Compound	Case	Functional	Remark	Conductivity effective mass of the undoped host with an equal hole concentration in jellium [mₑ]	Unscreened plasma energy of the undoped host at the same hole concentration with a jellium background [eV]
2H-MoSe2:Sb (P63/mmc, [Sb] = 6.7×10²⁰ cm⁻³, 2.08% of Se sites)	non-SOC calculation, bulk layered phase, ordered array of charge-neutral dopants, undoped lattice constants from r2SCAN+rVV10	r2SCAN on r2SCAN+rVV10 geometries	the same calculation in HSE06 missed its lab check; the sampled k-points may miss some valleys	1.00	0.961